DFT results

rock-salt SrSe in Fm3̄m, +3% biaxial strain parallel to (001), zero out-of-plane strain; GLLB-SC; hole effective mass (harmonic mean over directions): 0.551 m₀
tetragonal ordered Ta₀.₇₅Nb₀.₂₅Ru in I4/mmm, +3.6% uniaxial deformation along [001], cell otherwise fixed; PBE; average nearest-neighbor distance: 2.757 Å; shortest Ru–X distance (X in the first shell): 2.715 Å; maximum distance from Ru to its first-shell neighbors: 3.286 Å
wurtzite Si₀.₅Ge₀.₅ in P6₃mc; GW (G0W0@PBEsol); theoretical minimum direct energy gap: 0.909 eV
monoclinic GaAsS₂Se₂ in Pm, lattice fixed to that of GaVS₂Se₂; LDA; average DOS within approximately ±0.2 eV of the Fermi level: 0.492 states/eV per atom
rhombohedral V₂Te₃ in R3̄; optB86b-vdW (remark: doubtful: it includes the strain energy of another functional's geometry); E_f: -0.3 eV per atom
GaAl2BN4 in Pm; LDA; hole effective mass (harmonic mean over directions): 0.714 m₀
hexagonal SbVSe₄ in P6̄m2; optB88-vdW; spin polarization near the Fermi level: -13.37 %; largest atomic spin magnetic moment: 1.124 μB
NiAs-type BaO in P63/mmc; GW (G0W0@PBE); theoretical minimum direct energy gap: 3.620 eV; vs expt.: BaO (NaCl type, Fm-3m): smallest direct gap 3.98 eV (single crystal, 2 K, direct gap at X point)
rhombohedral Al₅B₂As₇ in R3m; PET-OMAD-S (machine-learned potential); elastic stiffness constant C44: 36.72 GPa; polycrystalline Poisson's ratio ν (Hill average): 0.273; calculated Vickers hardness (empirical relation): 6.244 GPa; polycrystalline longitudinal elastic wave velocity v_l: 5.766 km s⁻¹; polycrystalline transverse sound velocity: 3.221 km s⁻¹; Θ_D (elastic): 391.6 K
orthorhombic Tl₂InI₃ in Cmmm, under 4.5 GPa; LAK; effective mass of electrons: 0.24 m₀
monoclinic AlGa₂P₃O₁₂ in C2, uniaxially strained by +3% along [010]; PBE; maximum distance from P to its first-shell neighbors: 1.549 Å; average strain perpendicular to the loading direction: -0.560 %
rhombohedral BiRuTi₂O₆ in R3; LDA; average DOS within approximately ±0.2 eV of the Fermi level: 0.342 states/eV per atom
Ta3NbTi2C6 in C2, at 20 GPa; LDA (VWN); average DOS within approximately ±0.4 eV of the Fermi level: 0.298 states/eV per atom
monoclinic ordered Ge₁.₅Sn₁.₅N₄ in Pm; r2SCAN (remark: doubtful: it includes the strain energy of another functional's geometry); E_f: 0.1 eV per atom
tetragonal GeZn₂PSb in P4mm; PET-OMat-S (machine-learned potential); minimum optical phonon frequency ω_min at the Γ point (imaginary modes negative): -95.33 cm⁻¹
orthorhombic Sr₃TiRu₂O₉ in Cmmm; PBE; magnetic moment per atom: 0.2 μB/atom